monoclinic ZrO2 in #14, tantalum–germanium defect pair (TaZr–GeZr), charge 0, spin 1/2, about C1 symmetry, nucleus: Ta with 7 O at 1.96 to 2.25 Å, part of the defect, 3.89 Å from the atom with the most spin / PBEsol on HSE06 geometries (remark: transition-metal guests' couplings missed their lab check; this charge is never the stable one; the PAW potential made test molecules' isotropic parts too large; the isotropic part lacks core polarization) / isotropic hyperfine coupling constant of ¹⁸¹Ta: -11.0 MHz